- interstitial H in amorphous InGaZnO₄ (cooling rate of 270 × 10¹² K/s), charge: +1, species: hydroxyl, metal neighbors of O: In 2.15 Å, Zn 2.30 Å, In 2.42 Å, H to next O: 2.05 Å: r²SCAN (remark: a learned potential made the glass; this method's wavenumbers just missed their lab check) ω(O-H), harmonic stretch 3606 cm^-1, oxygen–hydrogen bond length 0.973 Å, Bader charge of H 0.60 e